Computed values

Compound	Space group	Case	Theory	Remark	Effective mass of electrons [mₑ]
MgO	P4/mmm	-	r2SCAN+rVV10	-	0.40
ordered W0.5Mo0.5Se2	P-6m2, #187	-	rev-vdW-DF2	-	0.53
HfZrSiO6	P2221, #17	P2221 configuration, 100% heteroatomic pairs	DFT (PBEsol)	-	0.60
AsFeO3	R3m, #160	applied [1-100]–[0001] shear of +6.75%	DFT (PBE)	doubtful	4.42
cubic SrHfO3	Pm-3m	-	DFT (PBE)	-	0.48
CdZnBr4	-	sheet, on the lattice of CdZnCl4	PBEsol+D3(BJ)	doubtful	0.48
Hf2PtNiGe2	P-4m2	-	DFT (r2SCAN)	-	0.67
Mo2WS6	P3m1, #156	+2% uniaxial deformation along [11-20]	GFN1-xTB (tight binding)	doubtful: it relaxed to a cell whose proportions differ from the given one's by over 8%	0.82